{"formula": "orthorhombic SnWS4", "sg": "Pmma", "xc": "WC", "remark": "doubtful: the cells may differ in a second way, such as a distortion that only some of them made, so their differences needn't come from the stated change", "ΔHf [eV/atom]": -0.41}
{"formula": "cinnabar-type HgSe", "case": "at p = 2 GPa", "xc": "rev-vdW-DF2", "wavenumber of the lowest-lying optical phonon at the Brillouin zone centre (negative if imaginary) [1/cm]": 32.88}
{"formula": "rhombohedral RuCo2Ni2Al5", "sg": "R3m", "xc": "PET-OMat-S (machine-learned potential)", "atomic volume [A^3/atom]": 12.2}
{"formula": "tetragonal XeF4", "sg": "I4/m", "case": "at p = 2 GPa", "xc": "PBEsol+D3(BJ)", "remark": "without LO-TO splitting", "ω_max(Γ) [1/cm]": 528}
{"formula": "tetragonal Hf5P4", "sg": "I4/m", "xc": "HSE12s", "calculated band gap Eg [eV]": 0.00}
{"formula": "hexagonal ordered Hg0.5Zn0.5S", "sg": "P63mc", "xc": "r2SCAN meta-GGA", "elastic stiffness constant C33 [GPa]": 126.2, "elastic stiffness constant C44 [GPa]": 20.37, "ν (Hill average)": 0.345, "longitudinal sound speed in the polycrystalline material [km s⁻¹]": 3.978, "vt (polycrystal) [km s⁻¹]": 1.934, "ΘD (elastic) [K]": 228.7}
{"formula": "tetragonal MgZnSiAl2", "sg": "I4mm", "case": "+1% [110] uniaxial strain", "xc": "SevenNet-0 (machine-learned potential)", "atomic volume [A^3/atom]": 18.0}
{"formula": "orthorhombic PbS", "sg": "Amm2", "xc": "sX-LDA", "calculated Eg^dir [eV]": 0.843, "experiment": "PbS (rocksalt, Fm-3m): smallest direct gap 0.41 eV (300 K, direct)"}